Computed values

DFT (r2SCAN) run on gold antimonide (Au5Sb3) (Pmm2, no. 25), P incorporated on the Sb sublattice (site 1 of 3), 1 in every 12 substituted (remark: doubtful) finished: density of electronic states g(E) within roughly 0.4 eV on either side of the Fermi level = 0.318 states/eV per atom
HISS run on gadolinium lutetium oxide (GdLuO3) (Pnma, no. 62), (001) slab, d_slab = 8.4 Å finished: VBM depth below vacuum = 6.9 eV
vdW-DF3-opt1 run on Sc6Sb5Te (C2/m, no. 12) finished: theoretical band gap = 0.0 eV
DFT-PBEsol run on spinel cadmium indate (Fd-3m, no. 227), neutral interstitial Na, 28-atom host supercell finished: maximum host-atom displacement = 1.326 Å